Simulation summary

| Crystal | System | Theory | Remark | SAM thickness (uncoated surface's top atom to molecules' top atom, H atoms excluded) [Å] |
|---|---|---|---|---|
| clean rhodium (111) surface | ordered monolayer of C6H6O (R-OH → RO* + ½ H2, R = phenyl), 4.6 molecules per nm², 2 per cell | rev-vdW-DF2 | this kind of calculation missed its lab check | 5.0 |
| bare tetragonal SrTiO3(001), TiO2-ended | ordered monolayer of the alcohol C8H18O (R-OH → RO* + H*, R = octyl, H* on a surface anion), 3.3 molecules per nm², 1 per cell | rev-vdW-DF2 | this kind of calculation missed its lab check | 7.6 |
| clean copper (100) surface | ordered monolayer of the alcohol C4H10O (R-OH → RO* + ½ H2, R = butyl), 5.26 molecules per nm², 2 per cell | rev-vdW-DF2 | this kind of calculation missed its lab check | 5.5 |
| clean iridium (111) surface | ordered monolayer of C6H6O (R-OH → RO* + ½ H2, R = phenyl), 5.24 molecules per nm², 2 per cell | rev-vdW-DF2 | this kind of calculation missed its lab check | 5.4 |
| bare Pt(111) | ordered monolayer of the sulfonic acid C4H10O3S (R-SO3H → RSO3* + ½ H2, R = butyl), 3.75 molecules per nm², 1 per cell | rev-vdW-DF2 | this kind of calculation missed its lab check | 6.5 |
| bare RuAl(110) | ordered monolayer of the phosphonic acid C6H6F9O3P (R-PO(OH)2 → RPO3H* + ½ H2, R = 1H,1H,2H,2H-perfluorohexyl), 3.19 molecules per nm², 2 per cell | rev-vdW-DF2 | this kind of calculation missed its lab check; r2SCAN+rVV10's magnetism here may be an artefact | 9.8 |
| bare hexagonal La2O3(0001) | ordered monolayer of the sulfonic acid C12H26O3S (R-SO3H → RSO3* + H*, R = dodecyl, H* on a surface anion), 3.74 molecules per nm², 2 per cell | rev-vdW-DF2 | this kind of calculation missed its lab check; includes a rearrangement of the surface | 13.2 |
| clean silver (111) surface | ordered monolayer of the amine C4H11N (R-NH2 → RNH2*, R = butyl), 4.63 molecules per nm², 1 per cell | rev-vdW-DF2 | this kind of calculation missed its lab check | 6.8 |